First-principles data

| Crystal | Space group | Functional | Result |
|---|---|---|---|
| CaBiBS$_{4}$ | C2/m | rev-vdW-DF2 | direction-averaged hole mass m$_{h}$ (harmonic mean) 0.611 mₑ |
| RbHO | Cmc21 | DFT (PBEsol) | volume 15.1 Å³ per atom |